| Compound | Space group | Case | experiment | Theory | Remark | Result |
|---|---|---|---|---|---|---|
| Mo4Co3Pt3 | P3m1 | - | - | r²SCAN | - | average volume per atom 14.4 Å³/atom |
| orthorhombic AlGa$_2$P$_2$As | Pmm2 | - | - | PBEsol | - | formation enthalpy -0.42 eV per atom |
| tetragonal Cs$_2$TeCl$_4$Br$_2$ | I4/mmm | - | - | LAK | - | electron effective mass m* 0.53 mₑ |
| NbPt8 | I4/mmm | - | - | MACE-MPA-0 (machine-learned potential) | - | elastic tensor component C$_{44}$ 99.17 GPa; Poisson's ratio (Voigt–Reuss–Hill average) 0.364; longitudinal wave speed c$_L$ in a polycrystal 4.334 km s⁻¹; speed of sound (shear waves, polycrystal) 2.003 km s⁻¹; Debye temperature from elastic constants 267.7 K |
| anatase TiO$_2$ | I4$_1$/amd | - | band gap = 3.2 eV (anatase, bulk value) | GW (G0W0 from PBE) | - | theoretical E$_g$ 3.58 eV |
| hexagonal Al$_3$Ti$_5$C | P6$_3$/mcm | - | - | r²SCAN | - | average volume per atom 15.3 Å³/atom |
| monoclinic Si$_2$PN$_3$ | P2$_1$ | - | - | r²SCAN | - | electron effective mass m* 0.54 mₑ |
| tetragonal InAuS$_2$ | P4$_2$/m | -0.5% biaxial strain in the (001) plane | - | HSE06 | - | theoretical minimum vertical band gap 4.180 eV; directionally averaged hole effective mass (harmonic mean) 1.502 mₑ |
| tetragonal Li$_2$IrMg | I4/mmm | - | - | RPA@r2SCAN | - | formation enthalpy -0.08 eV per atom |
| orthorhombic MoW$_5$Ta | Fmm2 | -3% biaxial strain in the (001) plane | - | r²SCAN | - | average volume per atom 15.6 Å³/atom |
| tetragonal In$_4$Cu$_4$Pd$_4$Ti$_2$ZrHf | I$\bar{4}$2m | on the lattice of HfZrTi2Pd4Cu4Al4 | - | r²SCAN | - | average nearest-neighbor distance 2.664 Å; d$_{avg}$ (In site to first-shell neighbours) 2.802 Å |
| trigonal VMo$_3$Se$_3$Te$_5$ | P3m1 | - | - | MS1 | - | magnetic moment 0.08 μ_B/atom |
| CaCuBi | F-43m | - | - | BLYP | - | near-Fermi-level density of states (DOS, window half-width ≈ 0.2 eV) 0.061 states/eV per atom |
| Ga3NP2 | P3m1 | - | - | PBEsol | - | formation enthalpy -0.25 eV per atom |
| Rb2AgCrI6 | P-3m1 | - | - | MS1 | doubtful: it includes the strain energy of another functional's geometry | formation enthalpy -0.98 eV per atom |
| Ba6Zn2HgIn3 | Immm | - | - | MS-B86bl | - | near-Fermi-level density of states (DOS, window half-width ≈ 0.4 eV) 0.749 states/eV per atom |